When substitutional Te on the P site (Te_P) in In3NP2 (I-4m2) (1 out of 10) is calculated with GGA-PBEsol, the calculated gap between filled and empty levels is 0.000 eV.

When substitutional Br on the Cl site (Br_Cl) (site 1 of 3) in WCl4 (tungsten tetrachloride) (C2/m) (1 out of 24) is calculated with GW (G0W0 from r2SCAN), the calculated gap between filled and empty levels is 1.379 eV.